- trigonal LiScTe2 (space group P3m1, No. 156): TM hole conductivity effective mass (directional harmonic mean) 0.297 mₑ
- cubic AgSnSb (space group F-43m, No. 216), +2.25% strain along [001], no Poisson relaxation: HSE06 E(ε) − E(0) 3.988 meV atom⁻¹, uniaxial normal stress (compression negative) 1.799 GPa
- orthorhombic Co2C (space group Pnnm, No. 58), uniaxially strained by -1.2% along [100]: HSE06 calculated energy gap 0.00 eV
- Co2In3 (space group P-3m1): WC electronic DOS in a window of about ±0.2 eV centered on the Fermi energy 1.011 states/eV per atom, spin polarization around the Fermi energy -24.91 %, largest local magnetic moment (spin contribution) 0.327 μ_B
- monoclinic ZrMoS4 (space group Cm, No. 8): rVV10 electronic DOS in a window of about ±0.2 eV centered on the Fermi energy 0.636 states/eV per atom, VRH shear modulus G 24.07 GPa, modulus of elasticity (Hill average) 62.17 GPa, ν (Hill average) 0.291
- Ta2W7 (space group P-3m1): EAM (force field) frequency of the lowest Γ-point optical mode (negative values denote imaginary frequencies) 99.14 cm⁻¹
- hexagonal MoAs2 (space group P63/mmc, No. 194), cell parameters taken from CrAs2: AM05 calculated energy gap 0.00 eV; vs observed: unstrained MoAs2 (C2/m): band gap = 0 eV (a metal, no gap)
- Pd3Zn (space group Pm-3m), +1.5% biaxial strain in the (001) plane, other dimensions held: HSE06 electronic DOS in a window of about ±0.2 eV centered on the Fermi energy 0.767 states/eV per atom, mean carrier speed at the Fermi energy 4.409 10⁵ m/s, E(ε) − E(0) 5.914 meV atom⁻¹, average in-plane stress (σ_xx + σ_yy)/2 (tensile > 0) 4.065 GPa
- tetragonal SnSi5 (space group I-4m2, No. 119), P = 3 GPa: WC (remark: doubtful: the gap is so narrow that the bands may be crossed or inverted) calculated energy gap 0.13 eV
- LiTlBr2 (space group Cmcm): WC CBM effective mass 0.50 mₑ
- monoclinic Zr2W (space group C2/m, No. 12): r2SCAN (remark: without LO-TO splitting) maximum zone-center phonon frequency (no LO-TO splitting) 194 cm⁻¹
- trigonal Sn4S6TeSe (space group P3m1, No. 156): MACE-MPA-0+D3(BJ) (machine-learned potential) formation energy from the elements -0.46 eV per atom
- cubic Ir2Si (space group Fm-3m, No. 225): PBEsol formation energy from the elements -0.47 eV per atom
- trigonal CaInGeH (space group P3m1, No. 156): TASK hole conductivity effective mass (directional harmonic mean) 0.311 mₑ
- cubic Nb3Ni (space group Pm-3n, No. 223): LDA electronic DOS in a window of about ±0.2 eV centered on the Fermi energy 1.152 states/eV per atom
- tetragonal LiHg2BSe4 (space group I-4, No. 82), -3% isotropic strain within the (001) plane: HSE06 cell volume per atom 22.3 Å³/atom
- tetragonal KSrSb (space group P4/nmm, No. 129), cell parameters taken from KCaSb: WC 50th-percentile optical transition energy 3.278 eV
- orthorhombic Ta6NiPt3 (space group Amm2, No. 38), ε_biax = +1.5% in the (100) plane, all other strains zero: HSE06 electronic DOS in a window of about ±0.2 eV centered on the Fermi energy 0.626 states/eV per atom, E(ε) − E(0) 12.00 meV atom⁻¹, average in-plane stress (σ_xx + σ_yy)/2 (tensile > 0) 7.491 GPa
- Zr3SeS (space group Cmcm): r2SCAN frequency of the lowest Γ-point optical mode (negative values denote imaginary frequencies) 86.86 cm⁻¹
- hexagonal MnAl2 (space group P6/mmm, No. 191): PBEsol (remark: not the ground state) cell volume per atom 13.4 Å³/atom
- trigonal Cs3F2Br (space group P-3m1, No. 164), -4.5% isotropic strain within the (10-10) plane: PBEsol+D3 cell volume per atom 29.6 Å³/atom
- La3Zn2Al (space group P4/mmm): r2SCAN cell parameter a 3.731 Å, lattice parameter c 11.58 Å, density ρ 5.916 g/cm³, average nearest-neighbor distance 3.259 Å, avg. distance from Al to its 8 NNs 3.299 Å
- trigonal BiGa2Al3As6 (space group P3m1, No. 156), cell parameters taken from InGa2Al3As6: HSE06 calculated energy gap 0.64 eV
- Zr3MnO (space group Pm-3m), -2% uniaxial strain along [110]: HSE06 net spin moment 0.63 μB/atom